First-principles data

r2SCAN predicts that Cu2RuLa8 (space group C2/m) has an occupation n_3d per Cu atom of 9.6 and a Cu 3d-band center vs. EF (occupied states) of -3.08 eV.
r²SCAN+rVV10 gives Li3PmHo2Te6 (space group C2/m) an occupation n_5d per Pm atom of 1.9, an occupation n_5d per Ho atom of 1.9, an occupation n_5s per Te atom of 1.7, a DOS-weighted average of E − E_VBM over occupied Te 5s states of -10.44 eV, an occupation n_5p per Te atom of 4.8 and a DOS-weighted average of E − E_VBM over occupied Te 5p states of -2.02 eV.
r2SCAN predicts that InRbAs2O7 (space group P-1) has an occupation n_4p per Rb atom of 6.0, a DOS-weighted average of E − E_VBM over occupied Rb 4p states of -7.88 eV, an occupation n_5s per In atom of 0.5, a DOS-weighted average of E − E_VBM over occupied In 5s states of -5.31 eV, an occupation n_5p per In atom of 0.7 and a DOS-weighted average of E − E_VBM over occupied In 5p states of -3.66 eV.
r²SCAN+rVV10 predicts that ZnAuBa4 (space group P4/mmm) has an occupation n_5p per Ba atom of 6.0, a Ba 5p-band center vs. EF (occupied states) of -14.35 eV, an occupation n_5d per Au atom of 9.8, an Au 5d-band center vs. EF (occupied states) of -4.49 eV, an occupation n_3d per Zn atom of 10 and a Zn 3d-band center vs. EF (occupied states) of -7.19 eV.
r²SCAN+U predicts that MnNa4SbO6 (space group P1) has an occupation n_3d per Mn atom of 4.9, a DOS-weighted average of E − E_VBM over occupied Mn 3d states of -3.74 eV, an occupation n_5s per Sb atom of 0.7, a DOS-weighted average of E − E_VBM over occupied Sb 5s states of -8.43 eV, an occupation n_5p per Sb atom of 1.1 and a DOS-weighted average of E − E_VBM over occupied Sb 5p states of -5.19 eV.
r2SCAN predicts that AlGa2Pd8 (space group C2/m) has an occupation n_3p per Al atom of 2.0 and an Al 3p-band center vs. EF (occupied states) of -3.70 eV.
r2SCAN gives Sn5Mn2Yb4 (space group C2/m) an occupation n_5d per Yb atom of 1.8, an Yb 5d-band center vs. EF (occupied states) of -3.29 eV, an occupation n_4f per Yb atom of 13.8, an Yb 4f-band center vs. EF (occupied states) of -0.29 eV, an occupation n_3d per Mn atom of 5.5 and a Mn 3d-band center vs. EF (occupied states) of -3.52 eV.
r2SCAN predicts that elpasolite YbKCs2F6 has an occupation n_4f per Yb atom of 13, a DOS-weighted average of E − E_VBM over occupied Yb 4f states of -1.08 eV, an occupation n_2p per F atom of 5.7 and a DOS-weighted average of E − E_VBM over occupied F 2p states of -2.92 eV.